revPBE gives Cd2SnO4 (Fd-3m) (remark: doubtful: it includes the strain energy of another functional's geometry) a structural energy difference relative to the Imma form of 100.4 meV/atom.
MACE-MPA-0 (machine-learned potential) gives orthorhombic PbBaO₃ (Imma) (started as C2/m) a structural energy difference relative to the Imma form of 0.00 meV/atom.
GGA-PBE gives tetragonal AlLaO₃ (I4/mcm) (remark: doubtful: it includes the strain energy of another functional's geometry) a structural energy difference relative to the Imma form of 0.48 meV/atom.
DFT-LDA predicts that cubic perovskite HfPbO₃ (remark: doubtful: it includes the strain energy of another functional's geometry) has a structural energy difference relative to the Imma form of 27.02 meV/atom.